## Mn2Fe2PtNi3 [C2/m, #12]
PET-OMat-S (machine-learned potential) results
B0: 109 GPa

## La2Ir3CuAl4 [P-4m2, #115]
DFT-HSE06 results
B0: 124 GPa

## InGaAlSb3 [Cm, #8]
DFT-PBEsol results
B0: 49 GPa

## MnCu4ZnAlGa [P4/mmm]
MACE-MPA-0 (machine-learned potential) results
B0: 112 GPa

## Li2PbF6 [P-31m, #162]
BLYP results
B0: 48 GPa

## VRuPd2 [P4/mmm], on the lattice of VRuCo2
DFT-PBEsol results
B0: 573 GPa

## Mg2Cd3S5 [I-4m2, #119]
DFT-HSE06 results
B0: 59 GPa

## Al3NO7 [R3m, #160]
DFT-PBEsol results
B0: 129 GPa

## Ti4Si2CN [P-3m1, #164]
HSE12s results
B0: 200 GPa

## BeNa2SiTeSe3 [P1, #1]
PET-MAD-S 1.6 (machine-learned potential) results
B0: 32 GPa

## Cs2NaGaBr6 [Fm-3m, #225], on the lattice of Cs2NaInBr6
PET-MAD-S 1.6+D3(BJ) (machine-learned potential) results
B0: 15 GPa

## WO2 [Fm-3m, #225]
DFT-PBEsol results
B0: 328 GPa

## Mg2Zn2S3Se [Cmm2, #35]
MACE-MPA-0 (machine-learned potential) results
B0: 60 GPa

## HgCdSeTe [P3m1]
Stillinger-Weber (force field) results
B0: 47 GPa

## Be2AsN3 [Cmc2_1, #36]
PET-OMat-S (machine-learned potential) results
B0: 186 GPa

## MnAu3 [Pm-3m, #221]
DFT-r2SCAN results
remark: not the ground state
B0: 138 GPa

## Au6CdSb [Pmm2, #25]
DFT-r2SCAN results
B0: 117 GPa

## TiMo5 [Cmmm, #65]
PET-OMat-S (machine-learned potential) results
B0: 226 GPa

## FeCo2Rh [Pmm2, #25]
PET-OMat-S (machine-learned potential) results
remark: not the ground state
B0: 153 GPa

## MnIn [P4/mmm]
DFT-r2SCAN results
B0: 54 GPa

## HfPdAuAl [F-43m]
DFT-r2SCAN results
B0: 164 GPa

## NbNO5 [P4/nmm, #129]
DFT-PBEsol results
B0: 154 GPa

## TaMoSi [Pnma, #62]
PET-OMat-S (machine-learned potential) results
B0: 220 GPa

## Al5PtPd2 [I4/mmm], on the lattice of Al5PtNi2
DFT-HSE06 results
B0: 228 GPa

## B2Al3AsSb4 [Cm, #8]
PET-OMat-S+D3(BJ) (machine-learned potential) results
B0: 70 GPa

## KInC2O6 [R-3, #148]
MACE-MPA-0+D3(BJ) (machine-learned potential) results
B0: 54 GPa

## TiWCSi [R3m, #160]
MACE-MPA-0 (machine-learned potential) results
B0: 187 GPa

## TiTa3 [Fm-3m]
DFT-HSE06 results
B0: 178 GPa

## TiSnO4 [I-4m2, #119]
DFT-PBEsol results
B0: 179 GPa

## PbSi4O9 [C2, #5]
MACE-MPA-0 (machine-learned potential) results
B0: 137 GPa

## Ti3Ni4 [I4/mmm], on the lattice of Ti3Pd4
DFT-r2SCAN results
B0: 16 GPa

## SrY2Se4 [P2/m, #10]
PET-OMAD-S (machine-learned potential) results
B0: 41 GPa